DFT results

LaAu3Sn (Cmcm) was studied in r2SCAN, where its colour CIELAB (L*) equals 83, its colour CIELAB (a*) equals 1, its colour CIELAB (b*) equals 6 and its colour CIELAB (C*) equals 6.
Within r2SCAN, perovskite-type SmRh3B is found to have a colour CIELAB (L*) of 78, a colour CIELAB (a*) of 2, a colour CIELAB (b*) of -6 and a colour CIELAB (C*) of 6.
La4Au3Ga (Pmm2) was studied in r2SCAN, where its colour CIELAB (L*) equals 81, its colour CIELAB (a*) equals -3, its colour CIELAB (b*) equals 10 and its colour CIELAB (C*) equals 10.
yttrium sulfide (Y5S6) (C2/m) was studied in r2SCAN, where its colour CIELAB (L*) equals 50, its colour CIELAB (a*) equals 43, its colour CIELAB (b*) equals 34 and its colour CIELAB (C*) equals 55.
intermetallic BaZn3Sn3 (R-3m) was studied in r2SCAN, where its colour CIELAB (L*) equals 79, its colour CIELAB (a*) equals 3, its colour CIELAB (b*) equals -5 and its colour CIELAB (C*) equals 6.
Within r2SCAN, La2YAlC (P4/mmm) is found to have a colour CIELAB (L*) of 77, a colour CIELAB (a*) of -2, a colour CIELAB (b*) of 5 and a colour CIELAB (C*) of 6.
Within r2SCAN, intermetallic MoRh5Pt6 (Immm) is found to have a colour CIELAB (L*) of 90, a colour CIELAB (a*) of 0.00, a colour CIELAB (b*) of 1 and a colour CIELAB (C*) of 1.
intermetallic ScPdCuSn (F-43m) was studied in r2SCAN, where its colour CIELAB (L*) equals 79, its colour CIELAB (a*) equals 5, its colour CIELAB (b*) equals 18 and its colour CIELAB (C*) equals 19.
intermetallic Sc4Ir2Cu3 (P-3m1) was studied in r2SCAN, where its colour CIELAB (L*) equals 76, its colour CIELAB (a*) equals 2, its colour CIELAB (b*) equals 7 and its colour CIELAB (C*) equals 7.
strontium rhodium antimonide (Sr2Rh3Sb2) (C2/m) was studied in r2SCAN, where its colour CIELAB (L*) equals 74, its colour CIELAB (a*) equals -3, its colour CIELAB (b*) equals 6 and its colour CIELAB (C*) equals 7.
Within r2SCAN, LaNi2AsP (P4/nmm) is found to have a colour CIELAB (L*) of 73, a colour CIELAB (a*) of -1, a colour CIELAB (b*) of -1 and a colour CIELAB (C*) of 1.
Within r2SCAN, intermetallic PtAu2Zn6 (Fmmm) is found to have a colour CIELAB (L*) of 85, a colour CIELAB (a*) of 1, a colour CIELAB (b*) of 13 and a colour CIELAB (C*) of 13.
intermetallic NbNi6Al (P4/mmm) was studied in r2SCAN, where its colour CIELAB (L*) equals 83, its colour CIELAB (a*) equals 4, its colour CIELAB (b*) equals 1 and its colour CIELAB (C*) equals 4.
Within r2SCAN, intermetallic ScZrAg2 (P4mm) is found to have a colour CIELAB (L*) of 81, a colour CIELAB (a*) of -4, a colour CIELAB (b*) of 0.00 and a colour CIELAB (C*) of 4.
Within r2SCAN, ScIrCuSn (F-43m) is found to have a colour CIELAB (L*) of 72, a colour CIELAB (a*) of 4, a colour CIELAB (b*) of -1 and a colour CIELAB (C*) of 4.
barium rhodium copper antimonide (Ba2RhCuSb2) (P-6m2) was studied in r2SCAN+rVV10, where its colour CIELAB (L*) equals 68, its colour CIELAB (a*) equals -2, its colour CIELAB (b*) equals 4 and its colour CIELAB (C*) equals 5.
Within r2SCAN, intermetallic Sr2ZnGa (P4/mmm) is found to have a colour CIELAB (L*) of 83, a colour CIELAB (a*) of 0.00, a colour CIELAB (b*) of -3 and a colour CIELAB (C*) of 3.
Within r2SCAN, intermetallic LaPtCuGa2 (P4/nmm) is found to have a colour CIELAB (L*) of 81, a colour CIELAB (a*) of 3, a colour CIELAB (b*) of 9 and a colour CIELAB (C*) of 10.
intermetallic ScMnPt6 (P4/mmm) was studied in r2SCAN, where its colour CIELAB (L*) equals 81, its colour CIELAB (a*) equals -1, its colour CIELAB (b*) equals -4 and its colour CIELAB (C*) equals 4.
neodymium iridium silicide (NdIr2Si2) (I4/mmm) was studied in r2SCAN, where its colour CIELAB (L*) equals 72, its colour CIELAB (a*) equals 5, its colour CIELAB (b*) equals 1 and its colour CIELAB (C*) equals 5.
strontium palladium indium germanide (Sr2Pd4In3Ge) (P-4m2) was studied in r2SCAN, where its colour CIELAB (L*) equals 87, its colour CIELAB (a*) equals -2, its colour CIELAB (b*) equals 16 and its colour CIELAB (C*) equals 16.
intermetallic Pd4InSn (C2/m) was studied in r2SCAN, where its colour CIELAB (L*) equals 79, its colour CIELAB (a*) equals 1, its colour CIELAB (b*) equals 12 and its colour CIELAB (C*) equals 12.
Within r2SCAN, CaAuZnGa2 (Imm2) is found to have a colour CIELAB (L*) of 83, a colour CIELAB (a*) of -3, a colour CIELAB (b*) of 5 and a colour CIELAB (C*) of 6.
Within r2SCAN+rVV10, lanthanum bismuth sulfide (LaBiS) (I4/mmm) is found to have a colour CIELAB (L*) of 71, a colour CIELAB (a*) of -1, a colour CIELAB (b*) of 12 and a colour CIELAB (C*) of 12.
intermetallic VRhIr (Cmcm) was studied in r2SCAN, where its colour CIELAB (L*) equals 87, its colour CIELAB (a*) equals -1, its colour CIELAB (b*) equals 1 and its colour CIELAB (C*) equals 1.
Within r2SCAN, Y3CuAl3Ge2 (P-62m) is found to have a colour CIELAB (L*) of 77, a colour CIELAB (a*) of 5, a colour CIELAB (b*) of -2 and a colour CIELAB (C*) of 5.
intermetallic SrMgZn2In (Imm2) was studied in r2SCAN, where its colour CIELAB (L*) equals 82, its colour CIELAB (a*) equals -4, its colour CIELAB (b*) equals 3 and its colour CIELAB (C*) equals 5.
Sr3Al2TiO9 (P-3m1) was studied in r2SCAN, where its colour CIELAB (L*) equals 25, its colour CIELAB (a*) equals 2, its colour CIELAB (b*) equals -11 and its colour CIELAB (C*) equals 11.
intermetallic LuNiSn4 (Cmmm) was studied in r2SCAN, where its colour CIELAB (L*) equals 82, its colour CIELAB (a*) equals 1, its colour CIELAB (b*) equals 3 and its colour CIELAB (C*) equals 3.
Within r2SCAN, Mg2Cu3 (Cmce) is found to have a colour CIELAB (L*) of 91, a colour CIELAB (a*) of 1, a colour CIELAB (b*) of 11 and a colour CIELAB (C*) of 11.
Within r2SCAN, lanthanum rhodium silicide (LaRh3Si2) (Imma) is found to have a colour CIELAB (L*) of 77, a colour CIELAB (a*) of -2, a colour CIELAB (b*) of 8 and a colour CIELAB (C*) of 8.
Within r2SCAN, scandium nitride (Sc8N5) (R-3m) is found to have a colour CIELAB (L*) of 63, a colour CIELAB (a*) of 7, a colour CIELAB (b*) of 11 and a colour CIELAB (C*) of 12.